formula, space group, method, volume [Å³ per atom]
MoNaTeO6, P-31c, r²SCAN, 14